{"formula": "pyrochlore Bi₂Sn₂O₇", "case": "+2% strain along the [110] axis, no transverse cell relaxation", "xc": "PET-MAD-S 1.6+D3(BJ) (machine-learned potential)", "ΔE vs. the undeformed cell [meV per atom]": 4.352, "tension-positive uniaxial stress [GPa]": 5.023}
{"formula": "TaNbW6", "sg": "P4/mmm", "case": "+3% biaxial strain in the (001) plane, other dimensions held", "xc": "GGA-PBEsol", "ΔE vs. the undeformed cell [meV per atom]": 54.09, "mean in-plane stress σ∥ (positive = tensile) [GPa]": 18.02}
{"formula": "trigonal Hf₃SnSe₇Te", "sg": "P3m1", "case": "biaxially strained by +0.8% in the (0001) plane", "xc": "r2SCAN+rVV10", "ΔE vs. the undeformed cell [meV per atom]": 1.361, "mean in-plane stress σ∥ (positive = tensile) [GPa]": 1.024}
{"formula": "tetragonal PtS", "sg": "P4₂/m", "case": "applied [100]–[001] shear of +0.75%", "xc": "r2SCAN meta-GGA", "ΔE vs. the undeformed cell [meV per atom]": 0.145, "stress in shear [GPa]": 0.358}
{"formula": "rhombohedral Rb₂KAg₃Sb₂", "sg": "R3̄m", "case": "biaxially strained by -1% in the (101̄0) plane", "xc": "GGA-PBEsol", "ΔE vs. the undeformed cell [meV per atom]": 0.630, "mean in-plane stress σ∥ (positive = tensile) [GPa]": -0.313}
{"formula": "monoclinic Ni₃AlZn₂Ga", "sg": "C2/m", "case": "biaxially strained by -0.8% in the (010) plane", "xc": "PET-OMAD-S (machine-learned potential)", "ΔE vs. the undeformed cell [meV per atom]": 1.412, "mean in-plane stress σ∥ (positive = tensile) [GPa]": -2.233}
{"formula": "HfZrMo4O16", "sg": "Pm", "case": "+0.8% biaxial strain in the (001) plane", "xc": "GGA-PBEsol", "ΔE vs. the undeformed cell [meV per atom]": 0.537, "mean in-plane stress σ∥ (positive = tensile) [GPa]": 0.915}
{"formula": "tetragonal TiRh₄Zn₂Ge", "sg": "P4/mmm", "case": "biaxially strained by -2% in the (001) plane", "xc": "PET-MAD-S 1.6 (machine-learned potential)", "ΔE vs. the undeformed cell [meV per atom]": 6.292, "mean in-plane stress σ∥ (positive = tensile) [GPa]": -3.289}
{"formula": "monoclinic Ba₄PbSeI₂", "sg": "P2/m", "case": "biaxially strained by -4.5% in the (001) plane", "xc": "GGA-PBEsol", "ΔE vs. the undeformed cell [meV per atom]": 18.73, "mean in-plane stress σ∥ (positive = tensile) [GPa]": -1.654}
{"formula": "monoclinic Lu₃ScGe₄", "sg": "Cm", "case": "biaxially strained by -1% in the (010) plane", "xc": "GGA-PBEsol", "ΔE vs. the undeformed cell [meV per atom]": 2.529, "mean in-plane stress σ∥ (positive = tensile) [GPa]": -2.056}
{"formula": "monoclinic Ba₃Sr₃Ir₃Al₂Ga", "sg": "Cm", "case": "uniaxial strain ∥ [010]: +0.8%", "xc": "MACE-MPA-0 (machine-learned potential)", "ΔE vs. the undeformed cell [meV per atom]": 0.228, "tension-positive uniaxial stress [GPa]": 0.260}
{"formula": "monoclinic In₂F₃", "sg": "C2/m", "case": "biaxially strained by +1.5% in the (001) plane", "xc": "GGA-PBEsol", "ΔE vs. the undeformed cell [meV per atom]": 0.995, "mean in-plane stress σ∥ (positive = tensile) [GPa]": 0.818}
{"formula": "CdAl4As2P2S", "sg": "Pm", "case": "-1.5% biaxial strain in the (001) plane", "xc": "r2SCAN meta-GGA", "ΔE vs. the undeformed cell [meV per atom]": 5.472, "mean in-plane stress σ∥ (positive = tensile) [GPa]": -2.623}
{"formula": "trigonal Ga₂InPAs₂", "sg": "P3m1", "case": "+3% equibiaxial strain in (0001), other strain components zero", "xc": "r2SCAN meta-GGA", "ΔE vs. the undeformed cell [meV per atom]": 20.77, "mean in-plane stress σ∥ (positive = tensile) [GPa]": 4.456}
{"formula": "monoclinic Sn₃Pb₃STe₅", "sg": "Cm", "case": "biaxially strained by -0.8% in the (001) plane", "xc": "GGA-PBEsol", "ΔE vs. the undeformed cell [meV per atom]": 1.285, "mean in-plane stress σ∥ (positive = tensile) [GPa]": -0.833}
{"formula": "Te", "sg": "P3121", "case": "-1.2% uniaxial strain along [0001]", "xc": "GGA-PBEsol", "remark": "doubtful: it relaxed to a cell whose proportions differ from the given one's by over 8%", "ΔE vs. the undeformed cell [meV per atom]": 0.797, "tension-positive uniaxial stress [GPa]": -0.656}